Calculated properties

Q: What does PET-OMAD-S (machine-learned potential) give for Va(Ge)^{×} (site 3 of 3) in tetragonal Rh5Ge7 [I4mm] (36-site supercell, μ_Ge at the Ge-rich limit)?
A: The formation energy E_f is 1.80 eV.

Task: estimate the MACE-MPA-0 (machine-learned potential) result for the monoclinic Ag2Cu3Al(110) surface [P2/m] (film 9.4 angstroms in thickness).
Answer: E_surf 0.99 J/m^2

Task: estimate the PBEsol result for orthorhombic RaSr3S4 [Cmmm].
Answer: theoretical largest energy gap near the Fermi level 2.175 eV and theoretical gap between the highest occupied and lowest unoccupied levels 2.175 eV

Task: estimate the r2SCAN result for rhombohedral V4Mo3 [R-3m].
Answer: D(E) averaged from about 0.4 eV below to about 0.4 eV above EF 0.941 states/eV per atom

Q: What does HSE06 give for Sb(P) (site 2 of 2) in monoclinic IrP2 [P21/c] (with 12.5% antimony)?
A: The theoretical largest energy gap near the Fermi level is 0.926 eV and the theoretical gap between the highest occupied and lowest unoccupied levels is 0.926 eV.
Experimentally, undoped IrP2 (P21/c) has an optical gap of 1.1 eV (300 K, direct).

Task: estimate the BLYP result for KTlCl2 [R3m] (remark: doubtful).
Answer: hole effective mass (harmonic mean over directions) 1.580 mₑ

Q: What does PET-OMAD-S (machine-learned potential) give for WRu2Ga [P4/mmm]?
A: The single-crystal elastic constant C44 is 148.9 GPa, the ν (Hill average) is 0.327, the vL (polycrystal) is 5.456 km s⁻¹, the vt (polycrystal) is 2.764 km s⁻¹ and the θD from elastic constants is 383.6 K.

Q: What does r2SCAN give for Va(In)^{×} (site 2 of 2) in monoclinic Sc3In3Ga2N8 [P2/m] (periodic cell with 32 atoms)?
A: The average outward displacement of the defect's nearest neighbors is 0.132 angstrom and the largest atomic shift in the host crystal is 0.192 angstrom.